Computed values

[r2SCAN meta-GGA] HfMg6O8 (#225): volume = 10 Å3/atom
[r²SCAN+rVV10] (102) CdS2Zn surface (#122): E_vac − E_VBM = 6.3 eV